Simulation summary

tetragonal tungsten trioxide (P4/ncc, #130), substitutional vanadium on the W site, 25% V doping
functional: PBE
remark: doubtful
relative change in mean atomic volume: -1.597 %